Calculated properties

Compound; Method; Remark; σ(U) over sites [eV]
N-for-O substitution in amorphous Ga-Zn oxide with 5 Ga to every 1 Zn; HSE06; "a learned potential made the glass; not checked against measurements, and a related check on crystals missed; a single hole may be bound too weakly"; 0.50